Formula & Case & Method & Remark & Intrinsic coercive field from the path's steepest slope (forward) [MV/cm] & Intrinsic coercive field from the path's steepest slope (backward) [MV/cm] \\
\hline
polar orthorhombic (Pca21) Hf0.75Zr0.25O2 with uncompensated vacancies on 3.12% of the O sites & stress-free, one quasi-random Hf24Zr8O62 cell, uniform polarization reversal with oxygen crossing the cation planes, through Pbcm & LDA & the same calculation in r2SCAN+rVV10 missed its lab check; real films switch at far lower fields & 15.3 & 15.1 \\
wurtzite-type ZnO with Mg substituting 25% of the cations in c-axis-oriented columns & no applied stress, Zn$_{36}$Mg$_{12}$O$_{48}$ supercell, polarization reversed uniformly by way of the layered hexagonal phase & r2SCAN & the same calculation in r2SCAN+rVV10 missed its lab check; real films switch at far lower fields & 15.8 & 15.8 \\
polar orthorhombic (Pca21) ZrO2 with Cr on 12.5% of the cation sites and compensating vacancies on 3.12% of the O sites & stress-free, one quasi-random Zr28Cr4O62 cell, uniform polarization reversal with oxygen crossing the cation planes, through Pbcm & PBEsol & the same calculation in r2SCAN+rVV10 missed its lab check; includes an atom's hop to another site; real films switch at far lower fields & 19.6 & 17.9 \\
germanium-doped ZrO$_2$ in the polar Pca2_1 phase, Ge on 6.25% of cation sites & uniform switching through the tetragonal structure, (001) film, ε$_{biax}$ = -1%, one quasirandom Zr$_{30}$Ge$_2$O$_{64}$ cell & r²SCAN+rVV10 & this method missed its lab check; real films switch at far lower fields & 10.2 & 7.8 \\
Pca2_1 Hf$_{0.5}$Zr$_{0.5}$O$_2$:Si with 3.12% Si on the cation sublattice and 1.56% uncompensated O vacancies on the O sublattice & stress-free, one Zr$_{16}$Hf$_{15}$SiO$_{63}$ SQS, homogeneous ferroelectric reversal, oxygen shifting across the cation planes via the Pbcm phase & r2SCAN & the same calculation in r2SCAN+rVV10 missed its lab check; real films switch at far lower fields & 15.4 & 15.8 \\
Al-substituted polar orthorhombic ZrO$_2$ with Al on 6.25% of cation sites and 1.56% of the O sites vacant to compensate it & Zr$_{30}$Al$_2$O$_{63}$ SQS (one configuration), (111) film strained biaxially by 0%, collective polarization reversal with role reversal of polar and spacer layers & PBEsol & the same calculation in r2SCAN+rVV10 missed its lab check; real films switch at far lower fields & 5.0 & 3.3 \\
cation-codoped polar orthorhombic Hf$_{0.5}$Zr$_{0.5}$O$_2$ containing Sc (6.25% of cation sites) and Ta (6.25% of cation sites) & σ = 0, one Hf$_{14}$Zr$_{14}$Sc$_2$Ta$_2$O$_{64}$ SQS supercell, coherent polarization reversal with polar/spacer layer exchange & r2SCAN & the same calculation in r2SCAN+rVV10 missed its lab check; another path to the same state is lower; real films switch at far lower fields & 14.2 & 12.1 \\
polar Pca2₁ phase of Hf$_{0.5}$Zr$_{0.5}$O$_2$ with 12.5 cat.% Al and F on 6.25% of anion sites & stress-free, one Hf$_{14}$Zr$_{14}$Al$_4$O$_{60}$F$_4$ SQS, homogeneous ferroelectric reversal, oxygen shifting across the cation planes via the Pbcm phase & PBEsol & the same calculation in r2SCAN+rVV10 missed its lab check; a more distorted form of the stress-free polar phase is lower; real films switch at far lower fields & 20.7 & 15.7 \\
cerium-doped ZrO$_2$ in the polar Pca2_1 phase, Ce on 6.25% of cation sites & (111) film, +2% biaxial strain, Zr$_{30}$Ce$_2$O$_{64}$ SQS cell, homogeneous polarization switching via Pbcm with O crossing the cation planes & r2SCAN & the same calculation in r2SCAN+rVV10 missed its lab check; real films switch at far lower fields & 14.6 & 14.8 \\
Sc-substituted polar orthorhombic ZrO$_2$ with Sc on 6.25% of cation sites and 1.56% of the O sites vacant to compensate it & Zr$_{30}$Sc$_2$O$_{63}$ SQS (one configuration), (111) film strained biaxially by -1%, collective polarization reversal with role reversal of polar and spacer layers & r²SCAN+rVV10 & this method missed its lab check; real films switch at far lower fields & 8.3 & 7.3 \\
scandium-doped wurtzite GaN (33.3% of cation sites) & Ga$_{32}$Sc$_{16}$N$_{48}$ SQS (one configuration), (0001) film strained biaxially by +3%, homogeneous +P to -P or reverse switching through the layered hexagonal structure & r2SCAN & the same calculation in r2SCAN+rVV10 missed its lab check; real films switch at far lower fields & 17.0 & 16.9 \\
Pca2_1 HfO$_2$:Si with 6.25% Si on the cation sublattice and 3.12% uncompensated O vacancies on the O sublattice & stress-free, one Hf$_{30}$Si$_2$O$_{62}$ SQS, homogeneous ferroelectric reversal, oxygen shifting across the cation planes via the Pbcm phase & r²SCAN+rVV10 & this method missed its lab check; real films switch at far lower fields & 38.0 & 23.9 \\